Simulation summary

Task: estimate the PBE result for the (11-20) surface of TaAs (P-6m2) (11.8 Å film) (remark: doubtful: it includes the strain energy of another functional's geometry).
Answer: surface energy γ 2.02 J m⁻²

Task: estimate the PBE result for a (10-10)-oriented surface of hcp elemental ruthenium (14.0 Å film) (remark: doubtful: it includes the strain energy of another functional's geometry).
Answer: surface energy γ 3.01 J m⁻²

Task: estimate the PBE result for a (010)-oriented surface of SnGeO4 (P2_12_12) (5.1 Å film).
Answer: surface energy γ 1.01 J m⁻²

Q: What does AM05 give for a (001)-oriented surface of manganese monoarsenide (MnAs) (Pnma) (6.0 Å film) (remark: doubtful: it includes the strain energy of another functional's geometry)?
A: The surface energy γ is 1.58 J m⁻².

Q: What does SevenNet-l3i5 (machine-learned potential) give for a (010)-oriented surface of CoAuSe4 (P2_1/c) (12.0 Å film)?
A: The surface energy γ is 0.14 J m⁻².

Q: What does PBEsol give for a (001)-oriented surface of β-antimony dioxide (3.9 Å film)?
A: The surface energy γ is 0.92 J m⁻².

Q: What does PET-OMat-S (machine-learned potential) give for a (010)-oriented surface of Hf3ZrN4 (C2/m) (6.4 Å film)?
A: The surface energy γ is 2.26 J m⁻².

Q: What does EAM (force field) give for a (110)-oriented surface of Co2FeAl (P4/mmm) (4.0 Å film)?
A: The surface energy γ is 1.66 J m⁻².